According to r2SCAN on PBEsol geometries, site-exchange disorder in Ni$_{2}$Al$_{3}$ (P-3m1) (chemical long-range order 0.50 on a scale from 0 for random to 1 for ordered) (remark: the lattice partly rebuilt itself on relaxing; not fully relaxed) has an approximate relative contribution of aluminum to the PDOS at E$_{F}$ of 14 % and an approximate relative contribution of nickel to the PDOS at E$_{F}$ of 86 %.